Calculated properties

We ran r²SCAN+rVV10//rev-vdW-DF2 on the reaction TaCl4* → TaCl3* + Cl* on N-terminated ε-TaN(10-11) (remark: this method puts whole depositions too far uphill) and found that its reaction energy with each species adsorbed separately is -0.73 eV.